aqueous-phase [Ni(C4H3O6)(H2O)3]−, octahedral, triplet, ligand bound by 1 alcohol O and 2 carboxyl O, protonated at alcohol O; ligand, in any protonation state: L-tartrate
functional: ωB97M-V/SMD//B3LYP-D4 with no outer waters
Wiberg bond order from Ni to the ligand's alcohol O: 0.27
ligand carboxyl O–Ni Wiberg bond order: 0.18
lowest Ni–OH2 Wiberg bond index: 0.13
greatest Ni–O_w Wiberg index among the water ligands: 0.14